Task: estimate the PBEsol result for CaIn2Zn2 [Fmmm].
Answer: atomic volume 21.9 Å³ per atom

Task: estimate the r²SCAN result for SbNbO4 [Cmc21] (-0.8% biaxial strain in the (001) plane).
Answer: wavenumber of the lowest-lying optical phonon at the Brillouin zone centre (negative if imaginary) 66.99 cm⁻¹

Task: estimate the r2SCAN+rVV10 result for K2LiScI2Br4 [I4/m] (+1.5% biaxial strain in the (110) plane).
Answer: total energy per atom referenced to zero strain 1.677 meV per atom and average of the two in-plane principal stresses (tension taken as positive) 0.553 GPa

Task: estimate the AM05 result for ordered Mg0.5Hg0.5GeAs2 [I-4].
Answer: enthalpy of formation -0.10 eV atom⁻¹